{"compound": "MoS1.879Te0.121", "space_group": "R3m", "system": "random alloy", "method": "r2SCAN+rVV10", "formation energy [eV/atom]": -0.94}
{"compound": "ordered In0.25Al0.75N", "space_group": "#8", "system": "Al_i diffusion, ion charge: 3, path: the easiest that leads in all three directions", "method": "r2SCAN on a learned potential's paths", "migration barrier in all three directions [eV]": 1.65}
{"compound": "As2Se3", "space_group": "#12", "system": "point defect Ge_As, Wyckoff position 4i (0.3, 0, 0.86)", "method": "r2SCAN+rVV10 with HSE06 band edges", "transition level above valence band (+1/0) [eV]": 0.42, "transition level below conduction band (+1/0) [eV]": 0.64, "transition level above valence band (0/-1) [eV]": 0.49, "transition level below conduction band (0/-1) [eV]": 0.57}
{"compound": "Sr2Rh4Sn3Sb", "space_group": "P-4m2", "system": "(001) surface, ending in Rh over SnSb", "method": "r2SCAN", "work function [eV]": 4.42}
{"compound": "SnP2O3Cl8", "space_group": "#2", "system": "(100)-oriented surface, top layer Cl, then Cl and Cl, from the bulk band edges", "method": "HSE06", "electron affinity [eV]": 3.16}
{"compound": "Tl3ScS3", "space_group": "#11", "method": "r2SCAN+rVV10", "formation energy [eV/atom]": -1.10}
{"compound": "4H-SiC", "system": "point defect P_C", "method": "HSE06", "remark": "shallow levels aren't counted", "only stable charge [e]": 1}
{"compound": "cubic diamond (C)", "system": "point defect Cu_C", "method": "DD-RSH-CAM", "emission width at 300 K (electron capture at charge 0) [eV]": 0.33}
{"compound": "Y3GaO6", "space_group": "#36", "system": "(010)-oriented surface, top layer 2 O, then O and 3 Y", "method": "r2SCAN", "filled surface states above valence top [eV]": 0.97, "empty surface states below conduction bottom [eV]": 0.19, "tensile surface stress averaged over directions [N/m]": -1.8}
{"compound": "Pb4O(BO3)(PO4)", "space_group": "#14", "system": "point defect V_Pb, Wyckoff site 4e at 0.27, 0.51, 0.77, growth conditions giving the lowest defect formation energy", "method": "r2SCAN with HSE06 band edges", "remark": "further charges may be stable", "formation energy with Fermi level in mid gap [eV]": 0.82}
{"compound": "MgNH", "space_group": "#175", "system": "point defect C_N, 6k site at (0.08, 0.35, 0.5)", "method": "r2SCAN with HSE06 band edges", "zero phonon line (hole capture at charge -1) [eV]": 2.60, "relaxation energy (hole capture at charge -1) [eV]": 0.83, "mean phonon energy (hole capture at charge -1) [meV]": 71, "lower bound on the Huang Rhys factor (hole capture at charge -1)": 11.6, "classical barrier to nonradiative capture (hole capture at charge -1) [eV]": 0.95, "emission peak if radiative (hole capture at charge -1) [eV]": 1.77}
{"compound": "Y2WO6", "space_group": "P2/c", "system": "neutral W vacancy, W-rich", "method": "r2SCAN", "formation energy [eV]": 14.23}
{"compound": "wadeite (K2ZrSi3O9)", "system": "Tm on K's site", "method": "r2SCAN with HSE06 band edges", "remark": "further charges may be stable", "zero phonon line (hole capture at charge +1) [eV]": 5.12, "relaxation energy (hole capture at charge +1) [eV]": 1.13, "mean phonon energy (hole capture at charge +1) [meV]": 63, "lower bound on the Huang Rhys factor (hole capture at charge +1)": 17.9, "classical barrier to nonradiative capture (hole capture at charge +1) [eV]": 3.51, "emission peak if radiative (hole capture at charge +1) [eV]": 3.99}
{"compound": "V3B2", "space_group": "#127", "system": "S at infinite dilution", "method": "r2SCAN", "remark": "it replaces B", "heat of solution at saturation [eV]": 1.09, "change of volume [Å³ per solute atom]": 5.3}
{"compound": "zinc-blende CdTe", "space_group": "#216", "system": "P_Te–V_Cd pair", "method": "HSE06", "remark": "the host may rearrange around P_Te–v_Cd(0); P_Te–v_Cd can rearrange into a lower defect", "binding energy (positive if they attract) (between neutral defects) [eV]": 0.79}
{"compound": "α-As2Te3", "system": "point defect Se_As, Wyckoff position 4i (0.12, 0, 0.44)", "method": "r2SCAN+rVV10 with HSE06 band edges", "remark": "further charges may be stable", "transition level above valence band (+1/-1) [eV]": 0.46, "transition level below conduction band (+1/-1) [eV]": 0.30}